{"formula": "Hf3ZnIn2", "sg": "P4/mmm", "xc": "r2SCAN meta-GGA", "energy of formation [eV/atom]": -0.23}
{"formula": "monoclinic CrCs3Cl7", "sg": "#14", "xc": "r2SCAN+U+rVV10", "energy of formation [eV/atom]": -1.77}
{"formula": "monoclinic Ho2LaRb3Se6", "sg": "#12", "xc": "r2SCAN+rVV10", "energy of formation [eV/atom]": -2.05}
{"formula": "FeCu4Al5", "sg": "P4/mmm", "xc": "r2SCAN meta-GGA", "energy of formation [eV/atom]": -0.22}
{"formula": "InGa2SnS6", "sg": "C2/c", "xc": "r2SCAN meta-GGA", "energy of formation [eV/atom]": -0.65}
{"formula": "Ba2NiCuAs2", "sg": "P-6m2", "xc": "r2SCAN meta-GGA", "energy of formation [eV/atom]": -0.85}
{"formula": "orthorhombic barium titanium selenide", "sg": "#20", "xc": "r2SCAN+rVV10", "energy of formation [eV/atom]": -1.78}
{"formula": "monoclinic C4H3N3", "sg": "#7", "xc": "r2SCAN+rVV10", "energy of formation [eV/atom]": 0.07}